[r2SCAN+rVV10] XeF₂ on NH₂/NH-covered amorphous Si₃N₄ (4.3 and 4.3 per nm², respectively), molecular adsorption, coverage 0.86 nm⁻² (remark: one small patch, and a learned potential made the glass; the surface is metastable, as it has a lower form; at best metastable, as a reacted form is lower in r2SCAN+rVV10): Q_Bader(adsorbate), net = -0.04 e, adsorption-induced vacuum level shift = 0.07 eV
[HSE06 hybrid DFT] hexagonal barium copper phosphide BaCuP [P6₃/mmc], geometry optimized at the r²SCAN level (remark: its Fermi surface is small, so slight doping could change this greatly): mean Fermi velocity v_F = 2.61 ×10⁵ m/s
[HSE06 on r2SCAN geometries] amorphous phase of In-Ga-Zn-O with 2:1:1 cation stoichiometry, In atom (bonded to 5 O at 2.08 to 2.18 Å), defect-free quenched configuration #3 (remark: such values missed their lab check, which had only other elements; a learned potential made the glass): quadrupole coupling constant C_Q of ¹¹⁵In = -154 MHz
[r2SCAN meta-GGA] HfZrO4 [Pc], Y on Zr's site, an ordered alloy, in its lowest form at each charge (remark: not checked against measurements): minimum principal component of the elastic dipole tensor, charge state -1, Fermi level at the valence band maximum (positive for expansion) = 5.4 eV, intermediate principal component of the defect elastic dipole in charge state -1, Fermi energy at the valence-band maximum, positive for a defect that expands the host = 9.3 eV, largest principal elastic dipole component, q = -1, Fermi level referenced to and set at the VBM (positive sign for lattice dilation) = 12.1 eV
[GGA-PBEsol] H-covered 4H-SiC(0001), band of the bend of SiH bonded to three C (2 modes per cell) at the reacting site before the step SiH3(g) + H* → SiH4(g) (at a surface Si atom), 1.0 nm² cell (remark: not checked against measurements; less sure, as it couples to atoms that were held): infrared intensity per cell for polarization perpendicular to the surface = 0.0 km/mol
[r2SCAN+rVV10 on rescaled rev-vdW-DF2 geometries] Mg in place of one Mo atom 4.0 Å below the stepped Mo(321) surface (remark: the same calculation in rev-vdW-DF2 missed its lab check on pure metals): formation energy of substitutional Mg on the Mo site (referenced to the elemental solids) = 0.85 eV
[r2SCAN with HSE06 band edges] tetragonal HfSiO₄ (hafnium silicate) [I4₁/amd], W in an interstitial position (Wᵢ) (remark: a lower state may be missing; spin-orbit coupling matters here, and is left out; less sure for a partly filled d or f shell; an unsure finite-size correction; the host's gap may be too narrow): transition level (2-/4-) above E_v = 6.13 eV, transition level (2-/4-) below E_c = 1.12 eV
[ωB97M-V//ωB97X-D3(BJ)] reaction CF₃NF₂⁺(g) → NF₂CF₂(g) + F⁺(g), parent molecule: pentafluoromethylamine (remark: not checked against measurements): dissociation energy at 0 K = 11.61 eV
[r2SCAN ΔSCF] wurtzite aluminum nitride, H in an interstitial position (Hᵢ), charge -1, atom: N with 4 Al at 1.84 to 1.91 Å, 2.3 Å from the defect (remark: such values missed their lab check): N 1s XPS chemical shift relative to the defect-free host = -0.93 eV, initial-state component of the nitrogen 1s XPS chemical shift, referenced to the defect-free host = -0.92 eV, final-state term of the N 1s CLS (referenced to the defect-free bulk) = -0.01 eV
[PBEsol on r2SCAN geometries] hexagonal Ru (ruthenium) [P6₃/mmc], dissolved Co (remark: the same calculation in r2SCAN missed its lab check on differences between solutes): equilibrium E_a for diffusion via vacancies, from the ground-state site = 5.06 eV
[GGA-PBEsol] tetragonal P42/nmc ZrO₂ with Mg substituting 3.12% of the cation sites and charge-compensating vacancies on 1.56% of the O sites, -1% biaxial strain relative to the polar phase's (001) plane, lowest-energy orientation for this phase, one Zr₃₁MgO₆₃ SQS cell (remark: not checked against measurements): mean electronic dielectric constant = 5.49
[GGA-PBEsol] WCoP [Pnma], r2SCAN structure, axes b < a < c: Sharvin conductance per unit area through the (111) plane = 0.389 ×10¹⁵ S/m²
[HSE06 on r2SCAN geometries] amorphous InGaZnO4 (cooled at 270 K/ps), In atom (with a share of the trapped electrons; neighbours O at 2.06, 2.15 and 2.63 Å; nearest metal In at 2.83 Å; 3.51 Å from the defect) at an O vacancy holding one H (charge -1; as H on metal; the missing O was bonded to 2 In, 1 Ga and 1 Zn; nearest metals Ga at 1.8 Å, Zn at 1.9 Å, In at 2.3 Å, In at 3.5 Å and In at 3.6 Å) (remark: such values missed their lab check, which had only other elements; a learned potential made the glass; metals trap two of the electrons, and in HSE06 such forms are almost never as stable as charge +1; includes a lasting rearrangement of the glass): quadrupole coupling constant C_Q of ¹¹⁵In = 455 MHz, asymmetry η_Q of the quadrupole coupling tensor = 0.74
[r2SCAN + T-matrix and Boltzmann transport] sapphire (alumina), substitutional Sn on the Al site (Sn_Al), charge state -1, free-carrier scattering neglected, defect concentration 1 × 10²⁰ cm⁻³, directionally averaged (remark: this method missed its lab check on dopants that give free carriers; the defect's scattering is probably a little low; may not be converged in the phonon mesh): phonon thermal conductivity at 200 K = 41.4 W/mK, phonon thermal conductivity at 400 K = 20.1 W/mK, phonon thermal conductivity at 600 K = 14.1 W/mK
[r2SCAN+rVV10] zinc-blende-type AlN alloyed with Zn and Hf at cation fractions of 12.5% and 12.5%, respectively, σ = 0, single SQS configuration, Al₃₆Zn₆Hf₆N₄₈: effective coordination number of nitrogen = 3.9, mean interatomic distance from N to its bonded neighbors = 1.924 angstrom
[scalar-relativistic CCSD(T)] K–Zr pair (neutral atoms, isolated), lowest electronic state found, classical scattering, repulsive part of the potential, vs. center-of-mass energy (remark: not checked against measurements): momentum-transfer cross section at 100 eV = 4.32 Å², momentum-transfer cross section at 300 eV = 2.54 Å², momentum-transfer cross section at 1000 eV = 1.27 Å²